gaseous GeCl(OH), name: chloro(hydroxo)germanium by binary-encounter-Bethe (BEB) theory on Hartree-Fock orbitals with an ωB97M-V threshold (remark: not checked against measurements) → electron collisional ionisation rate coefficient in a Maxwellian plasma with kT_e = 2 eV 1.6e-16 m³/s, electron collisional ionisation rate coefficient in a Maxwellian plasma with kT_e = 3 eV 1.5e-15 m³/s, electron collisional ionisation rate coefficient in a Maxwellian plasma with kT_e = 5 eV 1e-14 m³/s, electron collisional ionisation rate coefficient in a Maxwellian plasma with kT_e = 10 eV 5.5e-14 m³/s